First-principles data

Task: estimate the r²SCAN ΔSCF on r²SCAN+rVV10 geometries result for a surface Ta atom (bonded to 5 N, and to O of the adsorbate; 0.6 Å below the adsorbate-free surface's top heavy atom; one of 2 alike) beside intact adsorbed CF3COOH on clean, distorted cubic TaN(100) surface (coverage 0.65 per nm²) (remark: its lab check passed, but had no case like this; the thin slab distorts; the surface is metastable, as it has a lower form; the slab is probably too thin, so it may be 0.4 eV off; its calibration, in a metal, may not carry over).
Answer: Ta 4f7/2 BE (vs. E_F, one-point calibration to experiment) 24.13 eV

Task: estimate the RPBE ΔSCF on r²SCAN+rVV10 geometries result for a surface Ta atom (bonded to 10 Ta, and to 2 C of the adsorbate; 0.1 Å above the adsorbate-free surface's top heavy atom) beside intact adsorbed HfCp(NMe2)3 on clean Ta(110) (coverage 0.81 per nm²) (remark: its lab check passed, but had no case like this; partly dissociated, with a bond stretched by over 18%).
Answer: Ta 4f7/2 BE (vs. E_F, one-point calibration to experiment) 22.19 eV and Ta 4f7/2 chemical shift referenced to the substrate's own Ta 4f7/2 line 0.62 eV